elementary step Mo(NH)(PF3)3* → Mo(NH)(PF3)2* + PF3* on the Mo/N termination of β-Mo2N(001) by harmonic transition-state theory on optB88-vdW//rev-vdW-DF2 (remark: the same calculation in rev-vdW-DF2 missed its lab check on barriers; only an estimate, as no saddle converged) => log10 of the forward rate constant in s⁻¹ (200 °C) 12.7, log10 of the forward rate constant in s⁻¹ (300 °C) 12.7, log10 of the forward rate constant in s⁻¹ (400 °C) 12.7, log10 of the backward rate constant in s⁻¹ (300 °C, per site at unit coverages) 12.6
the reaction Ta(CH3O)4* → Ta(CH3O)3* + CH3O* on Al-terminated Al3Ta(110) precovered with 10.8 O per nm², 1.4 nm² cell by harmonic transition-state theory on rev-vdW-DF2 (remark: this method missed its lab check on clean surfaces' barriers; the surface itself rearranges; the layer rearranges into a lower form than its reference; the layer has a lower arrangement that the search missed; the barrier may be too high, as the path starts above the reactants' lowest state; the saddle has no imaginary mode on a rigid slab; counts from the reactant's rearranged layer; the barrier may be too low, as DFT didn't follow the whole path) => log10 of the forward rate constant in s⁻¹ (200 °C) 0.0, log10 of the forward rate constant in s⁻¹ (300 °C) 2.4, log10 of the forward rate constant in s⁻¹ (400 °C) 4.0
reaction Cu(CF3C(O)CC(CF3)O)(hfac)* → Cu(hfac)* + CF3C(O)CC(CF3)O* on Al/Cu-terminated θ-CuAl2(101), hfac: hexafluoroacetylacetonate by harmonic transition-state theory on optB88-vdW//rev-vdW-DF2 (remark: the same calculation in rev-vdW-DF2 missed its lab check on barriers; the surface itself rearranges) => log10 of the forward rate constant in s⁻¹ (200 °C) 9.5, log10 of the forward rate constant in s⁻¹ (300 °C) 10.1, log10 of the forward rate constant in s⁻¹ (400 °C) 10.5
reaction Al(CH3CH(CH2)CH3)2* + Ni(tmeda)Cl2* → Al(CH3CH(CH2)CH3)2Cl* + Ni(tmeda)Cl* on Al-terminated Ni2Al3(10-11), tmeda: tetramethylethylenediamine by harmonic transition-state theory on optB88-vdW//rev-vdW-DF2 (remark: the same calculation in rev-vdW-DF2 missed its lab check on barriers; only an estimate, as no saddle converged) => log10 of the forward rate constant in s⁻¹ (200 °C, per site at unit coverages) 0.2, log10 of the forward rate constant in s⁻¹ (300 °C, per site at unit coverages) 2.1, log10 of the forward rate constant in s⁻¹ (400 °C, per site at unit coverages) 3.4, log10 of the backward rate constant in s⁻¹ (300 °C, per site at unit coverages) -2.4
the reaction CH2C(O)CHC(O)O* → CHC(O)CHC(O)O* + H* on Rh(100) by harmonic transition-state theory on r2SCAN+rVV10//rev-vdW-DF2 (remark: the same calculation in rev-vdW-DF2 missed its lab check on barriers) => log10 of the forward rate constant in s⁻¹ (200 °C) 5.7, log10 of the forward rate constant in s⁻¹ (300 °C) 7.1, log10 of the forward rate constant in s⁻¹ (400 °C) 8.0, log10 of the backward rate constant in s⁻¹ (300 °C, per site at unit coverages) 7.8
CH3CH2OH* → CH2CH2OH* + H* on Ru(0001) at a DMPD precoverage of 1.3 nm⁻², 1.59 nm² cell, dmpd: 2,4-dimethylpentadienyl by harmonic transition-state theory on RPBE//rev-vdW-DF2 (remark: the reactant is unbound in this method, so this means little) => log10 of the forward rate constant in s⁻¹ (200 °C) 3.1, log10 of the forward rate constant in s⁻¹ (300 °C) 4.7, log10 of the forward rate constant in s⁻¹ (400 °C) 5.8
Al/Ru-terminated RuAl(110): Al(Me-amd)(C2H5)2* -> Al(C2H5)2* + Me-amd*, Me-amd: N,N'-dimethylacetamidinate by harmonic transition-state theory on optB88-vdW//rev-vdW-DF2 (remark: the same calculation in rev-vdW-DF2 missed its lab check on barriers) => log10 of the forward rate constant in s⁻¹ (200 °C) 10.2, log10 of the forward rate constant in s⁻¹ (300 °C) 10.7, log10 of the forward rate constant in s⁻¹ (400 °C) 11.1, log10 of the backward rate constant in s⁻¹ (300 °C, per site at unit coverages) 9.1, log10 of the reaction probability per collision from the gas (300 °C) 0.0
reaction MoH2Cp2* → MoH2(cyclo[CCHCHCHCH])(Cp)* + H* on Si-terminated tetragonal MoSi2(112) precovered with 4.8 I per nm², simulation cell of 1.65 nm² in the surface plane by harmonic transition-state theory on r2SCAN+rVV10//rev-vdW-DF2 (remark: the same calculation in rev-vdW-DF2 missed its lab check on clean surfaces' barriers; the surface itself rearranges; the layer rearranges into a higher form than its reference, and a lower one may exist; may be too fast, as any rise to the separated fragments isn't counted) => log10 of the forward rate constant in s⁻¹ (200 °C) 3.5, log10 of the forward rate constant in s⁻¹ (300 °C) 5.0, log10 of the forward rate constant in s⁻¹ (400 °C) 6.1
splitting of surface-bound HCl into surface-bound Cl and H on (112)-oriented, Si-terminated tetragonal WSi2 predosed with fluorine to a surface density of 12.1 atoms/nm², simulation cell of 1.24 nm² in the surface plane by harmonic transition-state theory on RPBE//rev-vdW-DF2 (remark: the surface itself rearranges; the layer has a lower arrangement that the search missed; the layer rearranges into a higher form than its reference, and a lower one may exist; the search may have missed a lower arrangement of the layer; may include a further rebuilding of the surface; the saddle is mainly another motion than the bond's breaking) => log10 of the forward rate constant in s⁻¹ (200 °C) -1.1, log10 of the forward rate constant in s⁻¹ (300 °C) 1.2, log10 of the forward rate constant in s⁻¹ (400 °C) 2.8
reaction Ti(N(CH3)2)2Cl2* → Ti(N(CH3)2)2Cl* + Cl* on Si-terminated C54-TiSi2(111) precovered with 8.8 Si per nm², simulation cell of 1.36 nm² in the surface plane by harmonic transition-state theory on optB88-vdW//rev-vdW-DF2 (remark: the same calculation in rev-vdW-DF2 missed its lab check on clean surfaces' barriers; DFT didn't follow the whole path; may be too fast, as any rise to the separated fragments isn't counted) => log10 of the forward rate constant in s⁻¹ (200 °C) 8.8, log10 of the forward rate constant in s⁻¹ (300 °C) 9.7, log10 of the forward rate constant in s⁻¹ (400 °C) 10.3, log10 of the reaction probability per collision from the gas (300 °C) -1.8
surface reaction Si3H8* → SiH3SiH2SiH2* + H* over IrSi(011), Si-terminated, axes b < a < c, with a preadsorbed Cl density of 8.9 per nm², simulation cell of 1.57 nm² in the surface plane by harmonic transition-state theory on optB88-vdW//rev-vdW-DF2 (remark: the same calculation in rev-vdW-DF2 missed its lab check on clean surfaces' barriers; the saddle has no imaginary mode on a rigid slab; DFT didn't follow the whole path) => log10 of the forward rate constant in s⁻¹ (200 °C) 6.4, log10 of the forward rate constant in s⁻¹ (300 °C) 7.1, log10 of the forward rate constant in s⁻¹ (400 °C) 7.6, log10 of the backward rate constant in s⁻¹ (300 °C, per site at unit coverages) 2.1
reaction Mo((CH3)3CN)2(N(CH3)2)2* → Mo((CH3)3CN)2(N(CH3)2)* + N(CH3)2* on Mo(321) precovered with 16.2 B per nm², simulation cell of 1.67 nm² in the surface plane by harmonic transition-state theory on r2SCAN+rVV10//rev-vdW-DF2 (remark: the same calculation in rev-vdW-DF2 missed its lab check on clean surfaces' barriers; an adsorbed state may be short-lived; may be too fast, as any rise to the separated fragments isn't counted) => log10 of the forward rate constant in s⁻¹ (200 °C) 11.0, log10 of the forward rate constant in s⁻¹ (300 °C) 11.4, log10 of the forward rate constant in s⁻¹ (400 °C) 11.7
CoH(PF3)2(a) → CoH(PF3)(a) + PF3(a), CoSi2(110), Co/Si termination by harmonic transition-state theory on rev-vdW-DF2 (remark: this method missed its lab check on barriers) => log10 of the forward rate constant in s⁻¹ (200 °C) 5.6, log10 of the forward rate constant in s⁻¹ (300 °C) 6.9, log10 of the forward rate constant in s⁻¹ (400 °C) 7.8, log10 of the backward rate constant in s⁻¹ (300 °C, per site at unit coverages) -1.2
the reaction HfCpCl* → HfCl* + (Cp)* on Hf/N-terminated HfN(100) by harmonic transition-state theory on optB88-vdW//rev-vdW-DF2 (remark: the same calculation in rev-vdW-DF2 missed its lab check on barriers; only an estimate, as no saddle converged) => log10 of the forward rate constant in s⁻¹ (200 °C) -5.4, log10 of the forward rate constant in s⁻¹ (300 °C) -2.1, log10 of the forward rate constant in s⁻¹ (400 °C) 0.3, log10 of the backward rate constant in s⁻¹ (300 °C, per site at unit coverages) 7.0
the reaction CH3CC* → CH2CC* + H* on Al/Cu-terminated η2-CuAl(001) (axes b < c < a) by harmonic transition-state theory on optB88-vdW//rev-vdW-DF2 (remark: the same calculation in rev-vdW-DF2 missed its lab check on barriers) => log10 of the forward rate constant in s⁻¹ (200 °C) -2.2, log10 of the forward rate constant in s⁻¹ (300 °C) 0.1, log10 of the forward rate constant in s⁻¹ (400 °C) 1.7, log10 of the backward rate constant in s⁻¹ (300 °C, per site at unit coverages) 0.8
elementary step AlH(CH3)2* → Al(CH3)2* + H* on IrAl(110) (Al/Ir termination, Cl precoverage 7.8 nm⁻²), simulation cell of 1.02 nm² in the surface plane by harmonic transition-state theory on r2SCAN+rVV10//rev-vdW-DF2 (remark: the same calculation in rev-vdW-DF2 missed its lab check on clean surfaces' barriers; an adsorbed state may be short-lived; it may split as it lands; the saddle has no imaginary mode on a rigid slab; the layer rearranges into a higher form than its reference, and a lower one may exist; the saddle is mainly another motion than the bond's breaking) => log10 of the forward rate constant in s⁻¹ (200 °C) 13.0, log10 of the forward rate constant in s⁻¹ (300 °C) 13.1, log10 of the forward rate constant in s⁻¹ (400 °C) 13.1
AlH3Cl* → AlH3* + Cl* on the Al-terminated NiAl(100) surface by harmonic transition-state theory on rev-vdW-DF2 (remark: this method missed its lab check on barriers) => log10 of the forward rate constant in s⁻¹ (200 °C) 9.6, log10 of the forward rate constant in s⁻¹ (300 °C) 10.1, log10 of the forward rate constant in s⁻¹ (400 °C) 10.5, log10 of the backward rate constant in s⁻¹ (300 °C, per site at unit coverages) 8.9
loss of one H atom from adsorbed (CH3)2NNH2 to the Ir(111) surface, leaving CH3N(CH2)NH2* and H*, at a PF3 precoverage of 2.9 per nm², simulation cell of 1.03 nm² in the surface plane by harmonic transition-state theory on r2SCAN+rVV10//rev-vdW-DF2 (remark: the same calculation in rev-vdW-DF2 missed its lab check on clean surfaces' barriers; may be too fast, as any rise to the separated fragments isn't counted) => log10 of the forward rate constant in s⁻¹ (200 °C) 4.4, log10 of the forward rate constant in s⁻¹ (300 °C) 5.9, log10 of the forward rate constant in s⁻¹ (400 °C) 6.9
Si3H8* + I* → SiH3SiH2SiH2* + HI* on Si-terminated Mo3Si(110) with an I precoverage of 5.9 per nm², simulation cell of 1.35 nm² in the surface plane by harmonic transition-state theory on optB88-vdW//rev-vdW-DF2 (remark: the same calculation in rev-vdW-DF2 missed its lab check on clean surfaces' barriers; it may split as it lands; the layer rearranges into a higher form than its reference, and a lower one may exist) => log10 of the forward rate constant in s⁻¹ (200 °C, per site at unit coverages) -9.7, log10 of the forward rate constant in s⁻¹ (300 °C, per site at unit coverages) -6.2, log10 of the forward rate constant in s⁻¹ (400 °C, per site at unit coverages) -3.6
the reaction Ni(CH2CHCH2)2* → Ni(CH2CHCH2)(CH2CHCH)* + H* on Ni-terminated δ-Ni2Si(100) (axes b < a < c) precovered with 13.4 Si per nm², 1.05 nm² cell by harmonic transition-state theory on RPBE//rev-vdW-DF2 (remark: the surface itself rearranges; may be too fast, as any rise to the separated fragments isn't counted) => log10 of the forward rate constant in s⁻¹ (200 °C) 0.3, log10 of the forward rate constant in s⁻¹ (300 °C) 2.6, log10 of the forward rate constant in s⁻¹ (400 °C) 4.2, log10 of the reaction probability per collision from the gas (300 °C) -0.3
the reaction cyclo[C(CH3)N(CH3)SiH2N(CH3)]* → SiH2N(C(CH3)(NCH3))(CH3)* on Ni/Si-terminated NiSi(010) (axes b < a < c) by harmonic transition-state theory on rev-vdW-DF2 (remark: this method missed its lab check on barriers) => log10 of the forward rate constant in s⁻¹ (200 °C) 8.7, log10 of the forward rate constant in s⁻¹ (300 °C) 9.5, log10 of the forward rate constant in s⁻¹ (400 °C) 10.1, log10 of the backward rate constant in s⁻¹ (300 °C) 8.7
bond scission of adsorbed Ti(CH3)Cl3 that gives TiCl3* and CH3* on the Al-terminated (110) surface of Al3Ti by harmonic transition-state theory on r2SCAN+rVV10//rev-vdW-DF2 (remark: the same calculation in rev-vdW-DF2 missed its lab check on barriers; the program warned about an electronic state) => log10 of the forward rate constant in s⁻¹ (200 °C) 7.9, log10 of the forward rate constant in s⁻¹ (300 °C) 9.0, log10 of the forward rate constant in s⁻¹ (400 °C) 9.8, log10 of the reaction probability per collision from the gas (300 °C) 0.0
hfac ligand stripping from aluminum in Al(hfac)* on Cu(111), with Al and hfac both remaining adsorbed, hfac: hexafluoroacetylacetonate by harmonic transition-state theory on r2SCAN+rVV10//rev-vdW-DF2 (remark: the same calculation in rev-vdW-DF2 missed its lab check on barriers) => log10 of the forward rate constant in s⁻¹ (200 °C) -8.7, log10 of the forward rate constant in s⁻¹ (300 °C) -4.8, log10 of the forward rate constant in s⁻¹ (400 °C) -2.1, log10 of the backward rate constant in s⁻¹ (300 °C, per site at unit coverages) 11.7
MoF6* → MoF5* + F* on the Si-terminated Mo5Si3(110) surface by harmonic transition-state theory on r2SCAN+rVV10//rev-vdW-DF2 (remark: the same calculation in rev-vdW-DF2 missed its lab check on barriers; the saddle is mainly another motion than the bond's breaking; further bonds break past the saddle) => log10 of the forward rate constant in s⁻¹ (200 °C) 6.5, log10 of the forward rate constant in s⁻¹ (300 °C) 7.6, log10 of the forward rate constant in s⁻¹ (400 °C) 8.3, log10 of the backward rate constant in s⁻¹ (300 °C, per site at unit coverages) -1.2, log10 of the reaction probability per collision from the gas (300 °C) 0.0